When adsorbed CH3 on the Al-terminated (001) surface of θ-CuAl2 with a 1-dimethylamino-2-propoxide (dmap) precoverage of 3.3 per nm² (1.83 nm² cell, dmap: 1-dimethylamino-2-propoxide) is calculated with r2SCAN+rVV10//rev-vdW-DF2 (remark: the same calculation in rev-vdW-DF2 missed its lab check on clean surfaces; the clean surface's cell may differ in width), the E_ads − E_ads(clean surface), positive if weaker is -0.17 eV.
When randomly placed Ti atoms on W sites in WC [P-6m2] (11.8 per 100 lattice sites, or 24% of the W sites) is calculated with LDA on PBEsol geometries, the DOS at EF is 0.52 states/(eV atom).
We ran DFT-r2SCAN on Si-site As at a perfect (undissociated) screw dislocation in Si [Fd-3m] (Burgers vector 1/2⟨110⟩, line along ⟨110⟩, core structure: glide set, reconstructed with a double period, one defect per 15.4 Å of line) (remark: this method missed its lab check) and found that its Eb to the dislocation (q = +1, Eb > 0 attractive) is 0.09 eV.
We ran harmonic transition-state theory on r2SCAN+rVV10//rev-vdW-DF2 on the loss of one H atom from adsorbed NH3 to the Mo(321) surface, leaving NH2* and H*, at a NH precoverage of 14.4 per nm² (surface cell area 1.11 nm²) (remark: the same calculation in rev-vdW-DF2 missed its lab check on clean surfaces' barriers; the search may have missed a lower arrangement of the layer; any barrier to entering the layer is left out) and found that its log10 of the reactive uptake coefficient at 300 °C, excluding site blocking by the layer is -0.2.
We ran HSE06 ΔSCF on r2SCAN geometries on an In atom (with a share of the trapped electrons; neighbours O at 2.16, 2.33, 2.41 and 2.51 Å; nearest metal In at 2.86 Å; 2.0 Å from the defect) at an O vacancy holding one H (charge -1; as H on metal; the missing O was bonded to 3 In and 1 Zn; nearest metals In at 2.0 Å, In at 2.0 Å, Zn at 2.3 Å, In at 2.5 Å and In at 3.7 Å) in a-In–Ga–Zn–O with cation ratio In:Ga:Zn = 5:1:3 (remark: not checked against measurements; a learned potential made the glass; it may ionize in a larger cell; metals trap two of the electrons, and in HSE06 such forms are almost never as stable as charge +1; without the cell's charged background, about 0.2 eV higher per unit of positive charge) and found that its ΔEB(In 3d) with respect to the pristine-film In average is -0.42 eV.
We ran DFT-HSE06 on a Cr dopant on an Al site in AlN (Q = +2, S = 1/2, point group ~Cs) and found that its summed spin population Σρ(Al) is 0.04 electrons, its summed spin population Σρ(Cr) is 1.09 electrons and its summed spin population Σρ(N) is -0.12 electrons.
We ran r2SCAN on HSE06 geometries on F on O's site next to Mg on Hf's site in HfZrO4 [Pc] (polar orthorhombic phase, Hf and Zr in alternate (001) planes, charge 0, spin 1/2, on the O site with 1 Hf and 2 Zr at a mean 2.11 Å, about C1 symmetry, nucleus: O with 1 Hf at 2.00 Å, 1 Zr at 2.10 Å and 1 Mg at 2.16 Å, 2.63 Å from the atom with the most spin) (remark: this charge is never the stable one; in a test radical the isotropic part was over 25% off the all-electron value) and found that its isotropic ¹⁷O hyperfine constant A_iso is -14.7 MHz and its axial component of the ¹⁷O hyperfine tensor, (A∥ − A_iso)/2 is -12.9 MHz.
We ran DFT-r2SCAN on a free-standing 0.47 nm diameter [100] nanowire of ScAl [Pm-3m] (3 atoms per repeat, as Al2Sc, 300 K, current along the wire) (remark: not checked against measurements; the relaxation wasn't fully converged; magnetic here, unlike the bulk, perhaps spuriously) and found that its ballistic conductance Gb is 2.50 G₀, its area-normalized ballistic conductance is 1.13 ×10¹⁵ S/m², its (G_bal/A)/(G_bal/A)_bulk is 2.99, its fraction of bulk conductivity at the same constant scattering time is 3.32 and its relative contribution of the majority spin channel to the total ballistic conductance is 60 %.
When an Ag dopant on a Zr site in monoclinic ZrO2 [P2_1/c] (charge +2, spin 1/2, about C1 symmetry, nucleus: O with 3 Zr at 2.07 to 2.13 Å, 2.67 Å from the atom with the most spin) is calculated with DD-PBE0 on HSE06 geometries (remark: a lower, rearranged state exists), the isotropic ¹⁷O hyperfine constant A_iso is -8.32 MHz, the axial component of the ¹⁷O hyperfine tensor, (A∥ − A_iso)/2 is -12.1 MHz and the spin-up minus spin-down electron count in the atom's Voronoi cell is 0.071 electrons.
When Cu on Y's site in cubic Y2O3 [Ia-3] (charge +2, spin 1, on the Y site with 6 O at a mean 2.28 Å, about C1 symmetry, nucleus: Cu with 4 O at 1.85 to 1.90 Å, part of the defect, 3.05 Å from the atom with the most spin) is calculated with DD-PBE0 on HSE06 geometries (remark: a lower, rearranged state exists), the spin-up minus spin-down electron count in the atom's Voronoi cell is -0.004 electrons.
We ran DFT-PBEsol on a 6-atom Sn cluster on monolayer MoSe2 (lowest form found, unreacted with the surface) (remark: the same calculation in r2SCAN+rVV10 missed its lab check) and found that its average adatom–adatom binding energy per atom of the cluster, isolated-adatom reference (positive = attractive) is 1.85 eV, its reaction energy for cluster(N) → cluster(N−1) + isolated adatom, all adsorbed is 2.60 eV, its fragmentation energy into adsorbed clusters of 4 and 2 atoms is 3.05 eV and its fragmentation energy into adsorbed clusters of 3 and 3 atoms is 3.27 eV.
We ran DD-r2SCAN on a Hf dopant on a Si site adjacent to a Na interstitial in low quartz (SiO2) (M_tot = 1 μ_B at q = 0, M_tot = 0 μ_B at q = -1) (remark: one charge is never the lowest (negative U)) and found that its (0/1−) acceptor level above the valence band is 7.95 eV and its (0/1−) acceptor level below the conduction band is 2.63 eV.
When a hexagonal wurtzite AlN(0001) slab between the Ti-terminated (111) surfaces of two TiN electrodes shorted together (8 cation planes thick, rock-salt TiN strained to fit the film, abrupt single-domain model, with 1 N added for each outermost cation at its top interface, polarized away from the top interface) is calculated with PBEsol with a finer k-mesh on r2SCAN+rVV10 geometries (remark: the same calculation in HSE06 missed its lab check; an electrode reconstructed), the n-type SBH (polarization away from the interface) is 3.36 eV, the n-type Schottky barrier with polarisation pointing towards the interface is 2.22 eV, the Schottky barrier for holes ΦBp (P away from the contact) is 0.83 eV and the hole barrier height for polarization directed toward the interface is 1.97 eV.
We ran DFT-PBEsol on interstitial C diffusion in zircon (ZrSiO4) (path: the lowest for long-range travel along one line, charge -2) (remark: not checked against measurements) and found that its Em is 1.33 eV.
We ran RPBE//rev-vdW-DF2 on PF3 adsorbed on the (110) facet of tetragonal-phase MoSi2 terminated by molybdenum and silicon (remark: the same calculation in rev-vdW-DF2 missed its lab check) and found that its adsorbate binding energy (negative = attractive) is -1.16 eV and its energy of formation from HF(g), PH3(g) and H2(g) is -2.17 eV.
We ran DFT-HSE06 on Sb on La's site in hexagonal La2O3 [P-3m1] (net spin 0 μB at charge 0 and 1 μB at charge -1) (remark: one charge is never the lowest (negative U)) and found that its (0/1−) acceptor level above the valence band is 4.57 eV and its (0/1−) acceptor level below the conduction band is 0.67 eV.
We ran r2SCAN+rVV10 on a surface Ti atom (bonded to 5 O, and to Cl of the adsorbate; 0.9 Å below the adsorbate-free surface's top heavy atom) beside reacted MoO2Cl2 (split into ClMoO2 (on O and Ti) and Cl (on Ti)) on clean rutile TiO2(110) (adsorbed at an areal density of 0.87/nm²) (remark: other products may be lower) and found that its shortest Ti–O bond is 1.94 Å, its Ti-O bond length (max) is 2.29 Å and its substrate–adsorbate bond distance d(Ti–Cl) is 2.22 Å.
We ran r2SCAN on HSE06 geometries on a Ta dopant on a Sn site adjacent to a Sn-site vacancy in rutile SnO2 [P4_2/mnm] (charge -2, spin 1/2, about C1 symmetry, nucleus: Sn with 6 O at 2.06 to 2.08 Å, 3.57 Å from the atom with the most spin) (remark: the isotropic part lacks core polarization) and found that its Fermi contact term of the ¹¹⁹Sn hyperfine interaction is 34.4 MHz and its ¹¹⁹Sn dipolar hyperfine coupling T (A∥ = a_iso + 2T) is -0.99 MHz.
We ran ωB97X-D3(BJ) on the gas-phase silylation Cu(hfac)(cod) + SiH4 → Cu(SiH3)(cod) + Hhfac (Hhfac: hexafluoroacetylacetone (enol), cod: 1,5-cyclooctadiene, hfac: hexafluoroacetylacetonate) and found that its newly formed Cu–Si bond distance in product 1 is 2.28 Å, its Cu–Si Mayer bond order in the first product (new bond) is 0.99, its Hirshfeld partial charge on the Cu atom of the first product is 0.20 e, its d(H–O) of the new bond in the second product is 0.99 Å and its MBO(H–O) for the new bond in the second product is 0.88.
When Hf on Al's site in luzonite Ga3AlAs4 [P-43m] (an ordered alloy, with the pure elements as reservoirs) is calculated with rev-vdW-DF2 with HSE06 band edges (remark: not checked against measurements), the formation energy (EF = Eg/2) is 1.25 eV and the thermodynamically stable charge state at EF = E_VBM + Eg/2 is 1 e.
When an O atom (bonded to 3 In and 1 Zn; 3.15 Å from the defect) at an O vacancy holding one H (charge -1; as H on metal; the missing O was bonded to 3 In and 1 Zn; nearest metals Zn at 2.1 Å, In at 2.3 Å, In at 2.5 Å, In at 2.5 Å and In at 2.8 Å) in low-density amorphous InGaZnO4 (5.53 g/cm³) is calculated with HSE06 on r2SCAN geometries (remark: such values missed their lab check; a learned potential made the glass; it may ionize in a larger cell; metals trap two of the electrons, and in HSE06 such forms are almost never as stable as charge +1), the C_Q(¹⁷O) is -2.52 MHz.
When the removal of one surface atom as IrBr3(g) on Ir(100) surface carrying 6.8 adsorbed bromine atoms per nm², with no termination before adsorption (1.18 nm² surface cell) is calculated with rev-vdW-DF2//r2SCAN+rVV10 (remark: not checked against measurements; an upper bound), the removal energy at the easiest site found, with any ligands taken from the surface is 7.85 eV.
When a Ga atom (bonded to 4 O at 1.83 to 1.90 Å) in amorphous In-Ga-Zn oxide (In:Ga:Zn = 1:2:1) (defect-free, quenched sample 6) is calculated with r2SCAN with semicore states (remark: such values missed their lab check; a learned potential made the glass), the ⁷¹Ga NMR quadrupolar coupling parameter C_Q is 15.7 MHz.
When Cl diffusion along the coincidence interface of Cu(111) with Ta-terminated trigonal Ta2N(0001) (near-coincidence 13:9 cell, rotated through 13.9°, Ta2N layer under -1.2% and -1.2% in-plane strain) is calculated with DFT-PBEsol (remark: the same calculation in r2SCAN missed its lab check; an idealized interface), the Em of the Cl–vacancy complex on Cu sites, ∥ [-101] is 1.86 eV and the Em of the Cl–vacancy complex on Cu sites, ∥ [1-21] is 1.86 eV.
We ran r2SCAN molecular dynamics on one impact of a neutral 25 eV F atom on adsorbate-free Cu(111) (normal incidence, impact parameters 0.71 and 1.90 Å to two top-layer Cu atoms, slab at 0 K, depth measured from the topmost host atom, positive inward) (remark: one trajectory, not a mean) and found that its projectile–nearest-atom separation at 0.5 fs is 2.85 Å, its projectile–nearest-atom separation at 4.3 fs is 2.25 Å, its projectile–nearest-atom separation at 8 fs is 1.66 Å, its projectile–nearest-atom separation at 12.1 fs is 1.19 Å, its projectile–nearest-atom separation at 12.8 fs is 1.17 Å and its projectile–nearest-atom separation at 17.7 fs is 1.61 Å.
When F on As's site in Ga7AlAs8 [F-43m] (an ordered alloy, on the 16e site with 1 Al + 3 Ga neighbours at a mean 2.45 Å) is calculated with DD-RSH-CAM (remark: a further charge may be stable), the highest stable charge state is 2 e and the minimum stable charge q_min is 0.00 e.
We ran harmonic transition-state theory on optB88-vdW//rev-vdW-DF2 on CHC(CF3)O(ads) → CC(CF3)O(ads) + H(ads) on the Rh(100) surface (remark: the same calculation in rev-vdW-DF2 missed its lab check on barriers) and found that its log10(kf/s⁻¹) at 200 °C is 4.7, its log10(kf/s⁻¹) at 300 °C is 6.2, its log10(kf/s⁻¹) at 400 °C is 7.4 and its log10 of the backward rate constant in site⁻¹ s⁻¹ at 300 °C and unit coverages is 7.2.
When a Lu dopant on a Hf site adjacent to a Nb dopant on a Hf site in monoclinic HfO2 [P2_1/c] (charge -1, spin 1/2, about C1 symmetry, nucleus: Nb with 7 O at 2.00 to 2.27 Å, part of the defect and with the most spin) is calculated with DFT-HSE06 (remark: transition-metal guests' couplings missed their lab check; much of the isotropic part may be the PAW potential's error; the PAW potential put a test molecule's isotropic part far off; the orbital term is left out, and may be large), the smallest-magnitude principal value of the ⁹³Nb hyperfine tensor is -64.1 MHz, the ⁹³Nb HFC principal value (middle in magnitude) is -254 MHz, the ⁹³Nb HFC principal value (largest in magnitude) is -441 MHz and the core-polarization contribution to the ⁹³Nb isotropic hyperfine coupling constant is -49.1 MHz.
We ran optB88-vdW//rev-vdW-DF2 on the loss of one N atom from adsorbed CHCHN to the Co/Si-terminated CoSi2(110) surface, leaving C2H2* and N* (remark: the same calculation in rev-vdW-DF2 missed its lab check) and found that its barrier height from the adsorbed reactant to the transition state is 1.42 eV.
When the ligand transfer F* + AlCl(CH3)2 → CH3* + AlFCl(CH3), which hands CH3 to a top La atom (originally bonded to 9 F; already with 1 CH3 in place of as many F) on LaF3(0001) (1.33 nm² surface cell) is calculated with ωB97M-V//r2SCAN+rVV10 (remark: r2SCAN+rVV10 missed its lab check on barriers; a higher saddle may lie on the way; a lower path may exist), the energy barrier from the adsorbed state is 2.15 eV, the ΔETS (relative to the separated reactants) is 0.26 eV and the energy barrier of the back reaction from the adsorbed products is 0.52 eV.
We ran DFT-HSE06 on As on Ga's site in beta-Ga2O3 [C2/m] (on the Ga site with 4 O neighbours at a mean 1.84 Å, net spin 0 μB at charge +2 and 1 μB at charge +1) (remark: one charge is never the lowest (negative U); the host also self-traps holes; such barriers missed their lab check, and real ones can be far lower) and found that its classical hole capture barrier at charge +1 from the configuration coordinate diagram is 0.40 eV.
We ran DFT-r2SCAN on Y solute in IrO2 [P4_2/mnm] (Δμi ≤ 0 and vacancy E_f ≥ 0 as the only bounds on the rich limits, no limits from other compounds) (remark: this method missed its lab check; this route is in doubt) and found that its Q (V_Ir mechanism, equilibrium, Ir-rich, from the most stable site) is 8.15 eV and its Q (V_Ir mechanism, equilibrium, O-rich, from the most stable site) is 5.29 eV.